formula & case & method & remark & ΔEa,app (covered − clean), with gas-phase reference states [eV] \\
\hline
reaction Ir(C2H4)2(Cp)* → Ir(C2H4)(Cp)* + C2H4* on Ir(211) precovered with 7.7 CO per nm² & supercell area of 1.82 nm² & r2SCAN+rVV10//rev-vdW-DF2 & the same calculation in rev-vdW-DF2 missed its lab check on clean surfaces' barriers; the clean surface was searched harder than the layer; it binds differently on the clean surface; the clean surface's value is doubtful & 3.11 \\
elementary step CH3CH2I(ad) → CH3CHI(ad) + H(ad) on acac-modified Mo(110) (ligand density 2.3 nm⁻²) & 1.75 nm² cell, acac: acetylacetonate & RPBE//rev-vdW-DF2 & the layer has a lower arrangement that the search missed; the clean surface's value is doubtful; the clean surface's cell may differ in width & 1.60 \\
the reaction Ru(CH3)Cp(CO)2* → RuCp(CO)2* + CH3* on Ru(0001) precovered with 10.1 O per nm² & 1.59 nm² cell & optB88-vdW//rev-vdW-DF2 & the same calculation in rev-vdW-DF2 missed its lab check on clean surfaces' barriers; it binds differently on the clean surface & 1.89 \\
reaction NiCp(NO)* → Ni(Cp)* + NO* on Ni-terminated δ-Ni2Si(100) (axes b < a < c) precovered with 5.7 CH3 per nm² & supercell area of 1.05 nm² & rev-vdW-DF2 & this method missed its lab check on clean surfaces' barriers; the layer rearranges into a higher form than its reference, and a lower one may exist; DFT didn't follow the whole path; it binds differently on the clean surface & 1.68 \\
dissociation of adsorbed N2H4 into 2 adsorbed NH2 on Rh(211) at a Cp precoverage of 1.7 nm⁻² & supercell area of 1.78 nm² & rev-vdW-DF2 & this method missed its lab check on clean surfaces' barriers; the search may have missed a lower arrangement of the layer; the clean surface's cell may differ in width & 0.30 \\
reaction Si3H8(a) + Br(a) → SiH3SiH2SiH2(a) + HBr(a) on Si-terminated (112) tetragonal MoSi2 precovered to 6.5 Br per nm² & supercell area of 1.24 nm² & RPBE//rev-vdW-DF2 & the layer has a lower arrangement that the search missed; the barrier may be too high, as the path starts above the reactants' lowest state; the surface itself rearranges; the layer rearranges into a higher form than its reference, and a lower one may exist & 2.54 \\
reaction Ru(Me-amd)2(CO)2* → Ru(CH3NC(CH3)NCH2)(Me-amd)(CO)2* + H* on Al-terminated RuAl(100) precovered with 4.3 C2H5 per nm² & 1.61 nm² cell, Me-amd: N,N'-dimethylacetamidinate & r2SCAN+rVV10//rev-vdW-DF2 & the same calculation in rev-vdW-DF2 missed its lab check on clean surfaces' barriers; it binds differently on the clean surface & 0.92 \\
dissociation of CH3* into CH2* and H* on the Si-terminated NiSi2(111) surface precovered with 15.6 Si atoms/nm² & supercell area of 1.15 nm² & optB88-vdW//rev-vdW-DF2 & the same calculation in rev-vdW-DF2 missed its lab check on clean surfaces' barriers; the barrier may be too high, as the path starts above the reactants' lowest state; the surface itself rearranges & 0.09 \\
reaction AlH(CH3)2* → Al(CH3)2* + H* on Al-terminated θ-CuAl2(001) precovered with 2.2 dmap per nm² & 1.83 nm² cell, dmap: 1-dimethylamino-2-propoxide & RPBE//rev-vdW-DF2 & the surface itself rearranges; it binds differently on the clean surface; the clean surface's cell may differ in width; the top lies below the separated reactants or products & 0.55 \\
the reaction SiH3Cl* → SiH3* + Cl* on Co/Si-terminated CoSi(100) precovered with 1.3 iPr-amd per nm² & 1.56 nm² cell, iPr-amd: N,N'-diisopropylacetamidinate & RPBE//rev-vdW-DF2 & the barrier may be too high, as the path starts above the reactants' lowest state; the clean surface's value is doubtful; the clean surface's cell may differ in width & 0.63 \\
the reaction Si3H8* → SiH3SiH2* + SiH3* on Si-terminated IrSi(011) (axes b < a < c) precovered with 4.4 PF3 per nm² & 1.57 nm² cell & r2SCAN+rVV10//rev-vdW-DF2 & the same calculation in rev-vdW-DF2 missed its lab check on clean surfaces' barriers; it binds differently on the clean surface; the clean surface's value is doubtful; further bonds break past the saddle & 1.95 \\
elementary step SiHCl3* → SiCl3* + H* on the F-precovered (5.1 per nm²) Si-terminated PtSi(011) surface, axes b < a < c & supercell area of 1.58 nm² & rev-vdW-DF2 & this method missed its lab check on clean surfaces' barriers; it binds differently on the clean surface & 0.53 \\
the reaction Co(Me-amd)2* + H* → Co(Me-amd)* + HMe-amd* on Si-terminated CoSi2(111) precovered with 8.1 H per nm² & 1.49 nm² cell, HMe-amd: N,N'-dimethylacetamidine, Me-amd: N,N'-dimethylacetamidinate & r2SCAN+rVV10//rev-vdW-DF2 & the same calculation in rev-vdW-DF2 missed its lab check on clean surfaces' barriers; the layer has a lower arrangement that the search missed; the clean surface's cell may differ in width & 0.36 \\
SiH3Cl(ads) → SiH3(ads) + Cl(ads) over Cl-precovered (6.9 per nm²) Ni/Si-terminated NiSi(111) & supercell area of 1.16 nm² & optB88-vdW//rev-vdW-DF2 & the same calculation in rev-vdW-DF2 missed its lab check on clean surfaces' barriers; the surface itself rearranges; the layer rearranges into a higher form than its reference, and a lower one may exist; the clean surface was searched harder than the layer; DFT didn't follow the whole path; it binds differently on the clean surface & 1.22 \\
AlCl3(ads) → AlCl2(ads) + Cl(ads) over Cl-precovered (5.9 per nm²) Al/Rh-terminated RhAl(110) & supercell area of 1.01 nm² & optB88-vdW//rev-vdW-DF2 & the same calculation in rev-vdW-DF2 missed its lab check on clean surfaces' barriers; the saddle has no imaginary mode on a rigid slab; the layer rearranges into a higher form than its reference, and a lower one may exist & 1.30 \\